DFT results

MACE-MPA-0 (machine-learned potential) gives the bismuth gallium oxide Bi3GaO in Pm-3m, #221 (remark: doubtful: the cell is unstable against strain in DFT) a longitudinal speed of sound in a polycrystal of 3.057 km/s, a transverse speed of sound in a polycrystal of 1.048 km/s and an elastic Debye temperature of 120.2 K.
r²SCAN gives TaNb2CN2 in Cm a lattice constant a of 7.722 Å, a lattice constant b of 2.983 Å, a lattice constant c of 5.899 Å, a density of 10.21 g/cm³, a mean distance to the nearest neighbour of 2.232 Å and a β of the conventional cell of 103.0 °.
HSE predicts that Pd9AlIn2 in Immm has an energy of formation of -0.69 eV/atom.
HSE predicts that GaAl7N4As4 in R3m, #160 has an energy of formation of -0.52 eV/atom.
GGA-PBEsol predicts that intermetallic Mg2ZnCu3 in R-3m, #166 has an energy of formation of -0.17 eV/atom.
r²SCAN predicts that Zn4S2SeTe in Cm, #8 (constrained to the Sn4S2SeTe lattice) (remark: without LO-TO splitting) has a top optical phonon of 338 cm-1.
WC predicts that intermetallic Sc2CoIn in P4/mmm, #123 (biaxially strained by -0.5% in the (100) plane) has a density of states within about 0.2 eV of the Fermi level of 0.478 states/eV per atom, a mean Fermi velocity of 4.300 10⁵ m/s, a spin polarisation near the Fermi level of 16.50 % and a largest spin moment on one atom of 0.944 μB.
r2SCAN+D3(BJ)-ATM+SOC gives Sc6P3TeSe2 in C2/m, #12 a volume of 20.1 Å³/atom.
r²SCAN predicts that Cs2Li4Br5Cl in I-42m, #121 (+2.4% [100]/[001] shear strain) has a static permittivity of 5.7.
GGA-PBEsol gives intermetallic Sc2FeRuIn2 in Amm2, #38 (ε_[100] = +3.6%, uniaxial) (remark: without LO-TO splitting) a top optical phonon of 280 cm-1.
GGA-PBEsol predicts that Fr2KIBr2 in C2/m, #12 has a static permittivity of 6.3.
PBEsol+DMFT predicts that the tantalum tungsten molybdenum silicide TaWMo2Si8 in Pmmm, #47 has a largest lasting moment of a d shell in the paramagnet of 0.051 μB, a largest instantaneous moment of a d shell of 1.675 μB and a mass enhancement of the quasiparticles of 1.027.
r²SCAN predicts that NiBi2 in C2/m (+2.4% uniaxial strain along [001]) has a lattice constant a of 12.96 Å, a lattice constant b of 4.033 Å, a lattice constant c of 5.695 Å, a density of 10.81 g/cm³, a mean distance to the nearest neighbour of 2.673 Å and a shortest distance from Bi to its first shell of neighbours of 2.702 Å.
optB86b-vdW predicts that intermetallic TiNb2Ni2Ru in I4/mmm, #139 (remark: doubtful: it includes the strain energy of another functional's geometry) has an energy of mixing from TiNb2Ru3 and TiNb2Ni3 in the P4/mmm structure of -14.55 meV/atom.
HSE gives B1 indium monoarsenide (biaxially strained by +2% in the (001) plane) a density of states within about 0.2 eV of the Fermi level of 0.513 states/eV per atom, a mean Fermi velocity of 8.579 10⁵ m/s, an energy relative to the unstrained cell of 9.492 meV/atom and a mean in-plane stress, positive in tension of 3.117 GPa.
r²SCAN predicts that In2Ga2AlAs5 in R3m has a lattice constant a of 4.133 Å, a lattice constant c of 50.75 Å, a density of 5.113 g/cm³ and a mean distance to the nearest neighbour of 2.488 Å.
HISS+SOC predicts that titanium(II) selenide in P-6m2, #187 (remark: without LO-TO splitting) has a top optical phonon of 308 cm-1.
r²SCAN predicts that MgZnHfTiN4 in P2/m, #10 (remark: doubtful) has a mean electron mass of 0.55 m_e.
MS-B86bl gives the niobium molybdenum silicide NbMo2Si6 in C222, #21 a calculated band gap of 0.00 eV.
GGA-PBEsol gives Sc2Zr2FeRuCo2 in I4mm, #107 an energy of formation of -0.39 eV/atom.
GGA-PBEsol predicts that intermetallic Ca2Al3 in Immm, #71 has a longitudinal speed of sound in a polycrystal of 6.286 km/s, a transverse speed of sound in a polycrystal of 3.657 km/s and an elastic Debye temperature of 418.8 K.
GLLB-SC gives SnZrCl6 in R-3 (-0.8% uniaxial strain along [0001]) a calculated band gap of 3.89 eV.
HSE predicts that intermetallic Pt2AgAu5 in I4/mmm, #139 has an energy of formation of -0.01 eV/atom.
HSE predicts that CsRb2At3 in P-3m1, #164 (biaxially strained by -0.5% in the (0001) plane) has a calculated smallest direct gap of 3.940 eV.